Simulation summary

anatase (TiO2), N dopant on an O site neighboring a F dopant on an O site (N_O–F_O)
functional: DFT (r2SCAN)
remark: F_O–N_O(+8) may not be converged
metastable (8+/7+) transition level above the valence band: 0.37 eV

cubic Sc2O3 [Ia-3], vacancy of Sc next to interstitial H
functional: hybrid DFT (HSE06)
remark: the host may rearrange around v_Sc–H_i(+2); the host may rearrange around v_Sc(+2); a lower state of v_Sc(+2) may be missing
binding energy (positive means attraction) for Fermi level at the host's own trapped hole's level: 0.38 eV

AlN, Li dopant on an Al site neighboring a C dopant on a N site (Li_Al–C_N)
functional: PBE0
remark: C_N–Li_Al(+5) can rearrange into a lower defect; C_N–Li_Al(+5) may not be converged; C_N–Li_Al(+4) can rearrange into a lower defect; C_N–Li_Al(+4) may not be converged; C_N–Li_Al can rearrange into a lower defect
(5+/4+) transition level above the valence band: 0.74 eV

hexagonal La2O3 [P-3m1], H at an interstitial site neighboring a vacant O site (H_i–Va_O)
functional: hybrid DFT (HSE06)
M_tot (q = +3): 0 μ_B
M_tot (q = -3): 2 μ_B

CeIr2B2 [Fddd], B–Ir antisite pair, charge: 0
functional: DFT (r2SCAN)
swap energy ΔE_swap for two nearby atoms: 2.22 eV

Sr6Te3SeS2 [C2/m], (131)-oriented surface, top layer Sr6Te3SeS2, then Sr6Te3SeS2, from the bulk band edges
functional: hybrid DFT (HSE06)
electron affinity χ: 2.21 eV

CaSi(BO3)2 [R-3], Be dopant on a B site (Be_B), under the most favorable growth conditions for the defect
functional: r²SCAN with HSE06 band edges
remark: further charges may be stable
formation energy ΔE_f with the Fermi level at the center of the bandgap: 0.36 eV

Zr2Pd2Au [Cmcm], (100)-oriented surface, top layer a half-occupied layer of Au, then Zr
functional: DFT (r2SCAN)
isotropic part of the surface stress tensor (positive for tension): 1.8 N/m

Er5NiPb3 [P6_3/mcm], (10-10)-oriented surface, top layer Pb, then Er
functional: DFT (r2SCAN)
E_surf: 1.02 J/m²

Y3Ge7 [Cmmm], (110)-oriented surface, top layer Ge, then Ge and Ge
functional: DFT (r2SCAN)
E_vac − E_F: 4.67 eV

MgZrZn3 [Cmcm], (021)-oriented surface, top layer Zn (out of ZrZn), then Zr (out of ZrZn) and Zn
functional: DFT (r2SCAN)
change in distance of the outermost Zn atoms from the slab midplane on relaxation: 0.12 Å

Ra(NH3)2(BH4)2 [Pnc2]
functional: r²SCAN+rVV10
calculated minimum direct energy gap: 5.76 eV
calculated band gap in the presence of spin-orbit coupling: 5.72 eV

Ti4CN3 [Pm-3m], dilute Cu impurity
functional: DFT (r2SCAN)
remark: it replaces Ti
dissolution enthalpy under solute-saturated conditions: 2.48 eV
ΔV on adding the solute: 0.7 Å³ per solute atom

Nowotny–Juza LiCdAs, (110)-oriented surface, top layer LiCdAs, then LiCdAs
functional: DFT (r2SCAN)
isotropic part of the surface stress tensor (positive for tension): 0.3 N/m

BaSrZn3 [Cmcm], (0121) surface, ending in Ba over Zn (out of Sr2Zn6), Ba, Sr2Zn5 (out of Sr2Zn6) and Ba
functional: r²SCAN+rVV10
isotropic part of the surface stress tensor (positive for tension): 0.1 N/m

YScO3 [Pnma], (100)-oriented surface, top layer 2 O, then YO, from the bulk band edges
functional: DFT (r2SCAN)
ionization potential: 6.40 eV

NdNiB5O10 [P2_1/c], (010)-oriented surface, top layer a half-occupied layer of O, then 2 B (out of NiB2O2), O, BO (out of BO2), O (out of BO2), NiO2 (out of NiB2O2), O, a half-occupied layer of O, NdB2, O, O, O, O, NdB2, 2 O, O, NiB2O2, O, BO2 and BO2, from the bulk band edges
functional: r²SCAN+U
remark: 4f levels left out
electron affinity χ: 3.37 eV

ZrTi2N4 [Cmcm], (130) surface, ending in ZrN over 2 N
functional: DFT (r2SCAN)
E_surf: 1.58 J/m²

AgV3O8 [P2_1/m], (100)-oriented surface, top layer O, then V
functional: DFT (r2SCAN)
change in distance of the outermost O atoms from the slab midplane on relaxation: 0.91 Å

21R-SiC, P dopant on a C site (P_C), 3a site (0, 0, 0.13), most favorable growth conditions for the defect
functional: r²SCAN with HSE06 band edges
charge-state +1 formation energy (E_F at the VB maximum): 0.04 eV
charge-state 0 formation energy (E_F at the VB maximum): 2.71 eV

MgHg2Se3 [Imm2], Hg on the Se site (Hg_Se), Wyckoff 4d, x = 0, y = 0.16, z = 0.25, most favourable chemical potentials for this defect
functional: r²SCAN+rVV10 with HSE06 band edges
charge-state +2 formation energy (E_F at the VB maximum): -0.29 eV
charge-state +1 formation energy (E_F at the VB maximum): 0.66 eV
charge-state 0 formation energy (E_F at the VB maximum): 1.62 eV

alpha-Al2O3 [R-3c], Zn dopant on an Al site neighboring a N dopant on an O site (Zn_Al–N_O)
functional: hybrid DFT (HSE06)
remark: shallow levels aren't counted
lowest stable charge state q_min: -2 e

LaInO3 [P6_3cm], neutral vacant O site (Va_O), O-rich chemical potential, lattice site 6c, frac. coords. [0.35, 0, 0.43]
functional: DFT (r2SCAN)
formation energy before relaxation: 5.01 eV
change in total magnetic moment: 0.0 μ_B

CdZnSeS [P3m1], (10-12)-oriented surface, top layer a half-occupied layer of Cd, then S, from the bulk band edges
functional: hybrid DFT (HSE06)
electron affinity χ: 4.50 eV